Simulation summary

| formula | space group | system | theory | atomic volume [Å³ per atom] |
|---|---|---|---|---|
| CaLaRu<sub>4</sub>Ge<sub>4</sub> | P4/mmm | - | PBEsol | 18.1 |
| Fe2Pd8Co | C2/m | - | r2SCAN | 14.3 |
| CoPdNi<sub>2</sub>Si<sub>4</sub> | Pm | -1.5% biaxial strain in the (001) plane | PBEsol | 12.2 |
| Ag<sub>4</sub>Cd<sub>2</sub>Sn<sub>2</sub>SOTe<sub>6</sub> | Cm | - | PBEsol | 28.8 |